DFT results

orthorhombic LuNbO4 in Pmc21
functional: MACE-MPA-0 (machine-learned potential)
Voigt–Reuss–Hill shear modulus: 64.17 GPa
Young's modulus E in the Hill approximation: 166.3 GPa
isotropic Poisson ratio (VRH): 0.296
polycrystalline longitudinal sound velocity: 5.428 km/s
polycrystalline transverse sound velocity: 2.922 km/s
θD^el: 421.6 K

tetragonal Ba2ZrSnO6 in P4/mmm
functional: LDA
Voigt–Reuss–Hill shear modulus: 105.6 GPa
Young's modulus E in the Hill approximation: 261.6 GPa
elastic stiffness coefficient c11: 329.5 GPa
elastic stiffness coefficient c12: 85.80 GPa
elastic stiffness coefficient c13: 83.95 GPa

Ga3AlP3Sb in Amm2
functional: PBE
Voigt–Reuss–Hill shear modulus: 41.52 GPa
Young's modulus E in the Hill approximation: 102.7 GPa
isotropic Poisson ratio (VRH): 0.237
empirical-model Hv: 6.269 GPa
polycrystalline longitudinal sound velocity: 5.447 km/s
polycrystalline transverse sound velocity: 3.199 km/s

monoclinic FeCo2NiB2 in Cm
functional: PET-OMat-S (machine-learned potential)
Voigt–Reuss–Hill shear modulus: 109.5 GPa
Young's modulus E in the Hill approximation: 287.2 GPa
isotropic Poisson ratio (VRH): 0.312
polycrystalline longitudinal sound velocity: 7.067 km/s
polycrystalline transverse sound velocity: 3.695 km/s
θD^el: 596.7 K